Calculated properties

Ca4PdCuZn2 (P-6m2); rVV10; lowest q = 0 optical phonon frequency ν_opt (minus sign if imaginary): 30.95 cm^-1
Al₂BAs₃ (Imm2, no. 44), +2.25% shear strain between [001] and [100]; PBEsol; lowest q = 0 optical phonon frequency ν_opt (minus sign if imaginary): 88.48 cm^-1
Ir₆Ge₂Si (P6̄2m, no. 189); r2SCAN; lowest q = 0 optical phonon frequency ν_opt (minus sign if imaginary): 29.72 cm^-1
Mg₂Cu₃SbO₆ (R3̄c, no. 167); MACE-MPA-0+D3(BJ) (machine-learned potential); lowest q = 0 optical phonon frequency ν_opt (minus sign if imaginary): 45.54 cm^-1
β-InSe, at 1 GPa; r²SCAN+D3(BJ); lowest q = 0 optical phonon frequency ν_opt (minus sign if imaginary): 20.79 cm^-1
PbGeTeO₆ (P312, no. 149); MACE-MPA-0 (machine-learned potential); lowest q = 0 optical phonon frequency ν_opt (minus sign if imaginary): 72.49 cm^-1
YNi4InAl2 (R-3m); MACE-MPA-0 (machine-learned potential); lowest q = 0 optical phonon frequency ν_opt (minus sign if imaginary): 79.06 cm^-1
BaLaAgS3 (Cmcm); MACE-MPA-0 (machine-learned potential); lowest q = 0 optical phonon frequency ν_opt (minus sign if imaginary): 42.59 cm^-1
VMo8 (I4/mmm); PET-OMat-S (machine-learned potential); lowest q = 0 optical phonon frequency ν_opt (minus sign if imaginary): 139.5 cm^-1
CuTi₂Te₄ (C2/m, no. 12); PBEsol; lowest q = 0 optical phonon frequency ν_opt (minus sign if imaginary): 62.82 cm^-1
C₁₀H₆Tl₂F₄N₄ (C2/m, no. 12), at 4 GPa; HSE06+D3(BJ); lowest q = 0 optical phonon frequency ν_opt (minus sign if imaginary): 22.12 cm^-1
InAl5P5Sb (Cm); GFN1-xTB (tight binding); lowest q = 0 optical phonon frequency ν_opt (minus sign if imaginary): 32.68 cm^-1